- ordered In0.5Ga0.5S in No. 187, ε_biax = +1.5% in the (0001) plane: r2SCAN+rVV10 energy relative to the unstrained cell 3.737 meV/atom, mean in-plane stress, positive in tension 1.726 GPa
- EuTa2O6 in No. 123, ε_biax = -2.4% in the (001) plane, all other strains zero: PET-OMat-S (machine-learned potential) energy relative to the unstrained cell 25.80 meV/atom, mean in-plane stress, positive in tension -13.00 GPa
- α-Si3N4 in P31c, +2% biaxial strain in the (0001) plane, other dimensions held: GFN1-xTB (tight binding) energy relative to the unstrained cell 11.93 meV/atom, mean in-plane stress, positive in tension 8.155 GPa
- FeTi2S4 in C2/m, +2% biaxial strain in the (001) plane: SevenNet-0 (machine-learned potential) energy relative to the unstrained cell 2.446 meV/atom, mean in-plane stress, positive in tension 0.830 GPa
- ordered LaCl1.5I1.5 in No. 38, under uniaxial strain of +0.75% in the [100] direction: PBE+D3(BJ) energy relative to the unstrained cell 0.238 meV/atom, uniaxial stress, positive in tension 0.317 GPa
- hexagonal WSi2 in P6222, -2.4% biaxial strain in the (0001) plane: PET-OMat-S (machine-learned potential) energy relative to the unstrained cell 19.14 meV/atom, mean in-plane stress, positive in tension -10.05 GPa
- wurtzite ZnS in P63mc, +1% uniaxial strain along [0001], other dimensions held: PBEsol energy relative to the unstrained cell 0.488 meV/atom, uniaxial stress, positive in tension 1.465 GPa
- ZrBr4 (zirconium(IV) bromide) in No. 13, ε_biax = +1.5% in the (001) plane: LDA energy relative to the unstrained cell 1.262 meV/atom, mean in-plane stress, positive in tension 0.435 GPa
- BiSbSTe2 in R3m, -2% biaxial strain in the (0001) plane: PET-MAD-S 1.6+D3(BJ) (machine-learned potential) energy relative to the unstrained cell 5.801 meV/atom, mean in-plane stress, positive in tension -1.564 GPa
- CaF2 (calcium difluoride) in No. 225, [001]–[110] shear strain: +2.25%: PBEsol energy relative to the unstrained cell 0.697 meV/atom, shear stress 0.748 GPa
- ZrS2, sheet, +0.75% uniaxial strain along a shortest lattice vector: r²SCAN energy relative to the unstrained cell 0.498 meV/atom, uniaxial stress, positive in tension 0.583 N/m
- alpha-Sn2P2O7 in P21/c, -1.5% biaxial strain in the (001) plane: PBEsol energy relative to the unstrained cell 2.386 meV/atom, mean in-plane stress, positive in tension -1.325 GPa